Calculated properties

| formula | symmetry | system | functional | result |
|---|---|---|---|---|
| SrThF₆ (strontium thorium fluoride) | R-3 | - | r2SCAN | E_form -4.26 eV/atom |
| wurtzite zinc(II) oxide | P6₃mc | biaxial ε_∥ = +2.4%, (10-10) plane | LDA | lowest zone-center optical phonon frequency (negative if imaginary) 88.92 cm⁻¹ |